oxygen interstitial in an amorphous HfO2 capacitor stack with W(110) electrodes, N = 8.8×10¹³ cm⁻², 1.2 Å from the electrode's outermost plane at interface 1 by HSE06 hybrid DFT (remark: one site in one model) → number of electrons transferred from the defect to the electrode (Bader) -1.10, Bader charge on O -1.29 e
H on O's site in a stack of amorphous Al2O3 between Mo(110) electrodes, 0.9 Å from the electrode's outer plane at interface 1, at a site bonded to 1 Al + 3 Mo, 8.9×10¹³ per cm² by DFT (PBEsol) (remark: one site in one model; the defect moves or rebonds away from this site) → number of electrons transferred from the defect to the electrode (Bader) 0.52, Bader charge on H -0.47 e
Al on Hf's site in a stack of monoclinic HfO2(001) between TaC(001) electrodes, 2.2 Å from the electrode's outer plane at interface 1, at a site bonded to 1 C + 5 O, 7.5×10¹³ per cm² by DFT (PBEsol) (remark: one site in one model) → number of electrons transferred from the defect to the electrode (Bader) -0.20, Bader charge on Al 2.49 e
O vacancy in a stack of orthorhombic Hf0.5Zr0.5O2 between W(001) electrodes, in orthorhombic Hf0.5Zr0.5O2, 4.0 Å from the outermost electrode plane at interface 2, site coordinated by 1 Hf and 2 Zr, 7.5×10¹³ cm⁻² by r2SCAN meta-GGA (remark: one site in one model; unstable Bader basins) → number of electrons transferred from the defect to the electrode (Bader) 0.00
interstitial O in a stack of monoclinic HfO2(001) between TiN(111) electrodes, 1.3 Å from the electrode's outer plane at interface 2, 6.3×10¹³ per cm² by DFT (PBEsol) (remark: one site in one model) → number of electrons transferred from the defect to the electrode (Bader) -0.70, Bader charge on O -1.37 e
F on O's site in a stack of amorphous Al2O3 between W(110) electrodes with 6.2 more O per nm², 8.6 Å from the electrode's outer plane at interface 1, in the amorphous Al2O3, at a site bonded to 3 Al, 8.8×10¹³ per cm² by LAK (remark: one site in one model; unstable Bader basins) → number of electrons transferred from the defect to the electrode (Bader) 0.50, Bader charge on F -0.93 e
F replacing O in the TiN(001) / a-ZrO2 / TiN(001) stack, 2.0 Å from the outermost atomic plane of the electrode at interface 1, coordinated by 1 Ti and 3 Zr, 8.6×10¹³ cm⁻² by DFT (PBEsol) (remark: one site in one model; includes another atom's leaving its site) → number of electrons transferred from the defect to the electrode (Bader) 0.77, Bader charge on F -0.79 e
H substituting for O in a Ti3AlC(001)/monoclinic HfO2(001)/Ti3AlC(001) stack, 1.6 Å from the outermost atomic plane of the electrode at interface 1, coordinated by 2 Hf and 1 Ti, 7.5×10¹³ cm⁻² by DFT (PBEsol) (remark: one site in one model) → number of electrons transferred from the defect to the electrode (Bader) -0.09, Bader charge on H -0.73 e
La_Si in the TiN(001)/a-SiO2/TiN(001) stack with 1.7 excess O per nm², 2.9 Å from the outermost atomic plane of the electrode at interface 1, coordinated by 1 N and 3 O, 8.6×10¹³ cm⁻² by r2SCAN meta-GGA (remark: one site in one model; the defect moves or rebonds away from this site) → number of electrons transferred from the defect to the electrode (Bader) -0.72, nearest-neighbor distance of the La atom, to O 2.2 Å, Bader charge on La 2.14 e
Ti_Al in the TiN(001)/a-Al2O3/TiN(001) stack with 5.2 excess O per nm², 2.2 Å from the outermost atomic plane of the electrode at interface 1, coordinated by 1 N and 5 O, 8.6×10¹³ cm⁻² by r2SCAN meta-GGA (remark: one site in one model) → number of electrons transferred from the defect to the electrode (Bader) 0.29, nearest-neighbor distance of the Ti atom, to O 1.85 Å, Bader charge on Ti 2.29 e
hydrogen interstitial in an amorphous Al2O3 capacitor stack with Ru(0001) electrodes, N = 10.5×10¹³ cm⁻², 1.1 Å from the electrode's outermost plane at interface 1 by r2SCAN meta-GGA (remark: one site in one model) → number of electrons transferred from the defect to the electrode (Bader) -0.27, nearest-neighbor distance of the H atom, to Ru 1.89 Å, Bader charge on H -0.30 e
O vacancy in a stack of orthorhombic Hf0.5Zr0.5O2 between TiN(111) electrodes, 1.1 Å from the outermost atomic plane of the electrode at interface 1, coordinated by 3 Ti and 1 Zr, 6.3×10¹³ cm⁻² by r2SCAN meta-GGA (remark: one site in one model) → number of electrons transferred from the defect to the electrode (Bader) 0.82, minimum distance across the vacancy between its Zr and Ti neighbors 2.96 Å